First-principles data

compound	symmetry	case	method	remark	result
WAlO4	C2/m	+0.5% biaxial strain in the (010) plane	DFT (r2SCAN)	-	E(ε) − E(0) 0.817 meV per atom; mean in-plane stress (negative in compression) 2.608 GPa
WPt2Ni	I4/mmm	on the lattice of TaPt2Ni	HISS	-	calculated band gap 0.00 eV
LaAuO$_{2}$ (lanthanum gold oxide)	R-3m	-	hybrid DFT (HSE06)	-	lowest optical phonon frequency at Γ (imaginary shown as negative) 84.55 cm^-1
Sr$_{3}$Lu$_{4}$O$_{9}$ (strontium lutetium oxide)	R3	-	r2SCAN+D3(BJ)	-	electron effective mass 0.42 m₀
YTlSe$_{2}$ (yttrium thallium selenide)	P6$_{3}$/mmc	-	DFT-PBEsol	-	θ$_{D}$ from the mean sound velocity 207.5 K
V$_{3}$CuN (vanadium copper nitride)	Pm-3m	-	PET-OMat-S (machine-learned potential)	without LO-TO splitting	highest-frequency Γ mode without LO–TO splitting 757 cm^-1
NbRh2	Fd-3m	-	hybrid DFT (HSE06)	-	formation energy from the elements -0.25 eV/atom
NaLiZrSe$_{3}$ (sodium lithium zirconium selenide)	C2/m	-	DFT-PBEsol	-	highest Γ-point phonon frequency of the simulation cell 278.7 cm^-1; enthalpy of mixing ΔH$_{mix}$ from the C2/m end members Na$_{2}$ZrSe$_{3}$ and Li$_{2}$ZrSe$_{3}$ 5.798 meV per atom; m$_{h}$* (harmonic average over directions) 0.385 m₀